Calculated properties

crystal & system & functional & remark & stable charge across the gap of Si0.25Ge0.75 [e] \\
\hline
O vacancy near the interface of SiO$_{2}$ on strain-relaxed Si$_{0.25}$Ge$_{0.75}$(001) & distance from interface 1 into the amorphous SiO$_{2}$: 0.0 Å & HSE06 & one site in one model; shallow levels aren't counted & 0.00 \\